Computed values

G0W0 from r2SCAN, with spin-orbit coupling where it matters, averaged at 300 K predicts that Cs$_3$BS$_3$ [R$\bar{3}$c] (start: r²SCAN, carriers: holes) has an average hole effective mass (G0W0) of 4.45 m0.